First-principles data

1. CsVAt3 in P63/mmc: r²SCAN+rVV10 energy above hull 0.0 meV/atom, density 6.57 g/cm³, formation energy with spin-orbit coupling -0.884 eV/atom
2. Sc5Al2Sn in I4/mcm: r2SCAN meta-GGA electrons per atom (filled shells, Sn 5p) 3.4, band centre from the Fermi level (filled shells, Sn 5p) -2.35 eV
3. Na2ZnGeS4 in I-4: r2SCAN meta-GGA electron effective mass 0.38 m_e
4. Sr2MgGa4Al3 in P-4m2: r2SCAN meta-GGA resistivity times mean free path along worst axis 77.6 ×10⁻¹⁶ Ω m²
5. BaRuTeO6 in P312: r2SCAN meta-GGA hole mass (in the ab plane) 1.7 m_e
6. SrBeI4 in P21/m: r²SCAN+rVV10 quadrupole coupling size (Be) 0.211 MHz, highest NQR line (Be) 0.106 MHz
7. Sr2NbN3 in Cmc21: r2SCAN meta-GGA bulk modulus 89 GPa
8. CsAgHfCl6 in P-31c: r²SCAN+rVV10 band centre from the valence band top (filled shells, Cl 3p) -2.60 eV
9. K2LiRhCl6 in P-3m1: r²SCAN+rVV10 shifted to the HSE06 gap onset of direct absorption at 1 per μm 3.55 eV, computed onset above band gap 0.25 eV, onset of direct absorption at 10 per μm 4.73 eV, direct absorption at 589 nm 0.00 per μm, efficiency of an ideal solar cell 0.5 μm thick by direct absorption 1.1 %
10. Rb2HgCdBr6 in C2/m: HSE06 hybrid DFT computed least direct gap 1.86 eV, computed band gap with spin-orbit coupling 1.72 eV, computed least direct gap with spin-orbit coupling 1.82 eV
11. CdCoFeF6 in P42nm: r²SCAN+U other spins edge below the valence band top 1.29 eV, other spins edge above the conduction band bottom 0.07 eV
12. Ag3CuIn4Te8 in P-4: r²SCAN+rVV10 elastic constant (C16) 0.1 GPa